{"compound": "anatase TiO₂ (100) surface", "observed": "TiO2 (anatase, I41/amd): mean surface energy 0.7 J/m²", "method": "r2SCAN", "E_surf [J m⁻²]": 0.77}
{"compound": "La₃RuN₅", "space_group": "P4/ncc, #130", "method": "r²SCAN+rVV10", "min ω_opt(Γ) [cm^-1]": 54, "ω_max(Γ) without LO-TO splitting [cm^-1]": 826}
{"compound": "PtGeS", "space_group": "Pca21", "method": "DD-r²SCANH with spin-orbit coupling", "calculated band gap [eV]": 1.31}
{"compound": "Zn₂VN₃", "space_group": "Imm2, #44", "method": "r2SCAN", "atomic volume [Å³/atom]": 11.4}
{"compound": "KNa₅(PO₄)₂", "space_group": "P2₁, #4", "method": "r2SCAN", "calculated band gap [eV]": 4.65}
{"compound": "Zn₂In₂RhVO₉", "space_group": "C222₁, #20", "method": "HSE06", "E_form [eV atom⁻¹]": -1.66}
{"compound": "BiOF", "space_group": "Pbcm, #57", "observed": "BiOF (P4/nmm): band gap 3.4 eV, band gap 3.6 eV (direct)", "method": "HSE06", "calculated minimum direct energy gap [eV]": 4.40, "calculated E_g^SOC [eV]": 3.93}
{"compound": "NaZrSb", "space_group": "P4/nmm, #129", "method": "r2SCAN", "magnetic moment [μB/atom]": 0.00}
{"compound": "Heusler Cu₂HfAl (100) surface", "space_group": "Fm3̄m, #225", "method": "PBEsol", "E_surf [J m⁻²]": 2.16}
{"compound": "Ga₂Al₄O₉", "space_group": "P6₃cm, #185", "method": "r2SCAN", "bulk modulus [GPa]": 190}
{"compound": "TeO₃", "space_group": "R3̄c, #167", "system": "temperature: 300", "method": "Boltzmann equation in PET-MAD, on a structure that the potential relaxed and DFT didn't", "orientationally averaged κ_ph at T = 300 K from the BTE with MLIP force constants [W/(m K)]": 59.70, "phonon thermal conductivity in the direction of highest conductivity at 300 K from Boltzmann transport calculations with an ML potential [W/(m K)]": 77.71, "smallest principal value of the MLIP-based BTE lattice thermal conductivity tensor at 300 K [W/(m K)]": 50.69, "κ_ph anisotropy ratio (max/min, 300 K, MLFF + BTE)": 1.53, "average lattice thermal conductivity without isotope scattering at 300 K from the Boltzmann transport equation with a machine-learned interatomic potential [W/(m K)]": 62.11, "mean relative phonon linewidth at 300 K (BTE, machine-learning potential) [%]": 0.70}
{"compound": "Ge₃As₄", "space_group": "I4̄2m, #121", "method": "HSE06", "calculated band gap [eV]": 0.23}
{"compound": "La2SiO5", "space_group": "P21/c", "method": "r2SCAN", "magnetic moment [μB/atom]": 0.00}
{"compound": "Ag₃Au₃Ta₂Te₈", "space_group": "R3m, #160", "system": "temperature: 300", "method": "derived from AMSET without the carriers' screening of phonons (r²SCAN's bands fitted to HSE06's, with spin-orbit coupling), and from the phonons' Boltzmann equation (r²SCAN+rVV10)", "peak p-type ZT at 300 K with the calculated lattice thermal conductivity": 0.23}
{"compound": "K₃Ni₂SbO₆", "space_group": "C2/m, #12", "method": "r²SCAN+U", "crystallographic density D_x [g/cm3]": 4.89, "energy relative to competing phases [meV atom⁻¹]": 8}
{"compound": "Rb9In4As7", "space_group": "P-1", "method": "HSE06", "calculated minimum direct energy gap [eV]": 0.99}